crystal & space group & functional & result \\
\hline
Zr₇PS₁₂ & #148 & DFT (r2SCAN) & imaginary part of the dielectric constant due to interband transitions at 3 eV 9.5; imaginary part of the dielectric constant due to interband transitions at 5 eV 5.5 \\
Co₂Pt₃ & #139 & DFT (r2SCAN) & imaginary part of the dielectric constant due to interband transitions at 3 eV 13; imaginary part of the dielectric constant due to interband transitions at 5 eV 6.3 \\
PtZnGa₂ & #63 & DFT (r2SCAN) & imaginary part of the dielectric constant due to interband transitions at 3 eV 18; imaginary part of the dielectric constant due to interband transitions at 5 eV 7.9 \\
Mg3Rh2Pt & P4/mmm & DFT (r2SCAN) & imaginary part of the dielectric constant due to interband transitions at 0.5 eV 79; imaginary part of the dielectric constant due to interband transitions at 0.75 eV 36; imaginary part of the dielectric constant due to interband transitions at 1 eV 30; imaginary part of the dielectric constant due to interband transitions at 1.25 eV 21; imaginary part of the dielectric constant due to interband transitions at 1.5 eV 17; imaginary part of the dielectric constant due to interband transitions at 2 eV 14 \\
Sc₃Pt₂CuIn₃ & #189 & DFT (r2SCAN) & imaginary part of the dielectric constant due to interband transitions at 3 eV 14; imaginary part of the dielectric constant due to interband transitions at 5 eV 8.2 \\
Na₆AgBr₈ & #225 & r2SCAN+rVV10 & imaginary part of the dielectric constant due to interband transitions at 3 eV 0.32; imaginary part of the dielectric constant due to interband transitions at 5 eV 0.32 \\
Y2RhIr & P4/mmm & DFT (r2SCAN) & imaginary part of the dielectric constant due to interband transitions at 3 eV 8.5; imaginary part of the dielectric constant due to interband transitions at 5 eV 11 \\
YbH₂ & #225 & DFT (r2SCAN) & imaginary part of the dielectric constant due to interband transitions at 3 eV 1.6; imaginary part of the dielectric constant due to interband transitions at 5 eV 3.0 \\
Ti₄CrRh₃ & #123 & DFT (r2SCAN) & imaginary part of the dielectric constant due to interband transitions at 0.5 eV 65; imaginary part of the dielectric constant due to interband transitions at 0.75 eV 47; imaginary part of the dielectric constant due to interband transitions at 1 eV 36; imaginary part of the dielectric constant due to interband transitions at 1.25 eV 31; imaginary part of the dielectric constant due to interband transitions at 1.5 eV 26; imaginary part of the dielectric constant due to interband transitions at 2 eV 19 \\
Sr₃Ir₂In₃ & #12 & DFT (r2SCAN) & imaginary part of the dielectric constant due to interband transitions at 0.5 eV 64; imaginary part of the dielectric constant due to interband transitions at 0.75 eV 38; imaginary part of the dielectric constant due to interband transitions at 1 eV 28; imaginary part of the dielectric constant due to interband transitions at 1.25 eV 24; imaginary part of the dielectric constant due to interband transitions at 1.5 eV 19; imaginary part of the dielectric constant due to interband transitions at 2 eV 11 \\
Zr₂MoSi₂ & #127 & DFT (r2SCAN) & imaginary part of the dielectric constant due to interband transitions at 3 eV 16; imaginary part of the dielectric constant due to interband transitions at 5 eV 8.7 \\
SmCuGa₃ & #107 & DFT (r2SCAN) & imaginary part of the dielectric constant due to interband transitions at 3 eV 18; imaginary part of the dielectric constant due to interband transitions at 5 eV 8.3 \\